Computed values

## Ba2ZnSeO6 [Fm-3m], biaxially strained by +2.4% in the (001) plane, cell otherwise fixed
r²SCAN results
remark: without LO-TO splitting
highest zone-center phonon frequency: 603 cm⁻¹

## Cs2BaPtO4 [I-4m2]
HSE results
lowest optical phonon at the zone centre (negative if imaginary): -108.1 cm⁻¹

## Ge5Pb3C6 [Cm]
r²SCAN results
mean distance from the Pb site to its first shell of neighbours: 2.747 Å

## CsLuO2 [P63/mmc]
GGA-PBEsol results
remark: without LO-TO splitting
highest zone-center phonon frequency: 474 cm⁻¹

## Ca5As7P [Cm]
GGA-PBEsol results
remark: doubtful
static dielectric constant: 19.7

## SrSn2Ge2 [P-3m1]
DFT-LDA results
density of states within about 0.2 eV of the Fermi level: 0.262 states/eV per atom

## AuSbO4 [C2/c]
HLE16 results
remark: doubtful
hole mass (harmonic mean over directions): 5.707 m_e

## NbPt3 [P4/mmm], at the lattice parameters of MoPt3
GGA-PBEsol results
resistivity at 300 K: 8.9 μΩ cm

## 1T-VSe2 [P-3m1]
HSE12s results
net magnetic moment: 0.46 μB per atom

## Sn5SSe3Te [I4mm]
vdW-DF-cx results
formation energy: -0.51 eV per atom

## PbSiO4 [P2/c]
PBE0 results
calculated smallest direct gap: 3.095 eV

## CaPd2AsP3 [Imm2], +1.2% biaxial strain in the (001) plane
HSE12 results
energy relative to the unstrained cell: 3.282 meV/atom
mean in-plane stress, positive in tension: 2.216 GPa

## YClI2 [C2/m]
mBEEF results
mean electron effective mass: 1.78 electron masses

## PbLa2TiO6 [P21/c]
SOGGA results
calculated band gap: 1.86 eV

## SrNi4O8 [R-3m]
r²SCAN results
net magnetic moment: 0.15 μB per atom

## Rb2H2Te [C2/c]
mBEEF results
remark: doubtful
hole mass (harmonic mean over directions): 3.768 m_e